Calculated properties

According to CHGNet 0.3.0 (machine-learned potential), hexagonal zirconium nitride (ZrN) [P6$_{3}$/mmc, hexagonal] (+1.5% uniaxial strain along [11-20], other dimensions held) has a ΔE vs. the undeformed cell of 2.503 meV per atom and a uniaxial normal stress (compression negative) of 3.986 GPa. According to PW91, trigonal ordered ScIn$_{0.5}$Ga$_{0.5}$O$_{3}$ [P$\bar{3}$m1, trigonal] has an electron effective mass of 0.29 m_0. Experiment gives Mn (I-43m) a bulk modulus of 123.56 GPa (298 K). At the MACE-MPA-0 (machine-learned potential) level, Mn [Im-3m] (remark: not the ground state) shows a bulk elastic modulus of 115 GPa. According to PBEsol, tetragonal ordered Sr$_{0.5}$Ca$_{0.5}$RuO$_{3}$ [P4/mmm, tetragonal] (at 4 GPa) has a (V − V$_{0}$)/V$_{0}$ of -1.960 %. According to r²SCAN, AgInW2O8 [P2] has an electron effective mass of 2.30 m_0. According to PBEsol, RhNiAl2 [P4/mmm] (+2.4% uniaxial strain along [001]) has a cell volume per atom of 13 Å³ per atom. Measurements on ZnO (P63mc) find a band gap of 3.2 eV (bulk). At the r2SCAN+D3(BJ)-ATM level, wurtzite zinc oxide [P6$_{3}$mc, hexagonal] shows a calculated VBM–CBM gap of 1.2 eV. In experiments on unstrained HfS2 (CdI2 type, P-3m1), the static permittivity is 20.5 (in the basal plane, 298 K, infrared reflectance). According to PBE+D3(BJ), 1T-hafnium disulfide (+3% biaxial strain in the (0001) plane, other dimensions held) has a low-frequency dielectric constant of 31. According to PBEsol, an ultrathin sheet of MnFeSSe (+2.4% uniaxial strain in its plane, at right angles to a shortest lattice vector) (remark: doubtful) has a calculated VBM–CBM gap of 0.0 eV. According to PBE+U, rhombohedral Cs$_{4}$SrMn$_{3}$F$_{12}$ [R$\bar{3}$m, rhombohedral] has a unit cell dimension a of 6.534 angstrom and a c lattice constant of 32.33 angstrom. At the HSE06 level, monoclinic GaBiTe$_{4}$ [P2/m, monoclinic] shows a calculated VBM–CBM gap of 0.0 eV. According to PBEsol, tetragonal indium monotelluride (InTe) [I4/mcm, tetragonal] (+2% biaxial strain in the (001) plane) has a ΔE vs. the undeformed cell of 3.532 meV per atom and a mean in-plane stress (negative in compression) of 0.893 GPa. According to LAK, tetragonal CoFe$_{3}$ [P4/mmm, tetragonal] (+1.5% biaxial strain in the (001) plane) has an electronic DOS in a window of about ±0.2 eV centered on the Fermi energy of 0.304 states/eV per atom, an average electron speed at the Fermi level of 6.508 10⁵ m/s, a spin polarization near E$_{F}$ of -27.37 % and a maximum spin magnetic moment on a single atom of 2.840 μ_B. At the SevenNet-0 (machine-learned potential) level, trigonal NiAl$_{2}$ [P$\bar{3}$m1, trigonal] (+1% biaxial strain in the (0001) plane) shows a lowest zone-center optical phonon frequency (negative if imaginary) of 173.7 cm^-1. Measurements on GaF3 (R-3c) find a = 5, c = 12.97 Å (VF3 type). At the r²SCAN level, alpha-gallium fluoride (remark: doubtful: two programs disagree under PBEsol) shows a c lattice constant of 13.16 angstrom and a mean nearest-neighbour distance of 1.897 angstrom. According to PBE, yavapaiite-type BaGeP2O8 [C2/m] has a calculated minimum vertical band gap of 4.430 eV. According to PW91, orthorhombic CuGaF$_{4}$ [Cmmm, orthorhombic] (on the lattice of CuInF4) (remark: doubtful) has an electronic DOS in a window of about ±0.2 eV centered on the Fermi energy of 0.272 states/eV per atom and a spin polarization near E$_{F}$ of -70.50 %. In experiments on CsPbI3 (orthorhombic Pnma), the bulk modulus is 27.7 GPa (298 K, synchrotron XRD). According to PET-OMat-S (machine-learned potential), α-cesium lead iodide has a bulk elastic modulus of 15 GPa. According to PBE, marcasite-type FeSe2 [Pnnm] (+3% uniaxial strain along [001], other dimensions held) (remark: doubtful) has a lowest zone-center optical phonon frequency (negative if imaginary) of 143.3 cm^-1. At the SevenNet-l3i5 (machine-learned potential) level, L21 FeNi$_{2}$Si shows a cell volume per atom of 11 Å³ per atom. At the PET-OMAD-S (machine-learned potential) level, titanium aluminum carbide 312 MAX phase (-1% biaxial strain in the (0001) plane) shows a cell volume per atom of 12 Å³ per atom. At the PBE level, trigonal ordered ZnS$_{0.875}$Se$_{0.125}$ [P3m1, trigonal] (+0.75% biaxial strain in the (0001) plane) shows a cell volume per atom of 21 Å³ per atom. At the PBE level, PbGeSe3 [P3m1] (remark: doubtful: it includes the strain energy of another functional's geometry) shows a ΔH$_{f}$ of -0.2 eV atom⁻¹. At the PBE+U level, orthorhombic RbFeVF$_{6}$ [Imma, orthorhombic] shows a cell volume per atom of 17 Å³ per atom.